DFT results

Crystal	Method	Remark	Rate per path of hopping along the step's foot (25 °C) [s⁻¹]	Rate per path of hopping along the step's foot (100 °C) [s⁻¹]	Rate per path of hopping along the step's foot (250 °C) [s⁻¹]	Rate per path of hopping along the step's foot (400 °C) [s⁻¹]
a single Ag adatom at a B step (with a triangular microfacet) of Hf(0001)	transition-state theory on PBEsol	the same calculation in r2SCAN+rVV10 missed its lab check on barriers	1.3e+07	1.3e+08	1.7e+09	7.1e+09
a single Sn adatom at an A step (with a square microfacet) of Pd(111)	transition-state theory on r²SCAN+rVV10 with PBEsol's prefactor	this method missed its lab check on barriers; the slab's magnetism may be an artefact	820000	1.7e+07	5.3e+08	3.6e+09
Fe monomer at a close-packed step on Au(100)	transition-state theory on r²SCAN+rVV10	this method missed its lab check on barriers	3700	240000	2.9e+07	4.1e+08
isolated Hf adatom at the A-type step (square microfacet) of Ir(111)	transition-state theory on RPBE with r²SCAN+rVV10's prefactor	the same calculation in r2SCAN+rVV10 missed its lab check on barriers	29	4500	1.4e+06	3.5e+07
individual Cr adatom at the Pt(111) B-step with triangular microfacets	transition-state theory on PBEsol	the same calculation in r2SCAN+rVV10 missed its lab check on barriers	1e+06	2e+07	5.6e+08	3.5e+09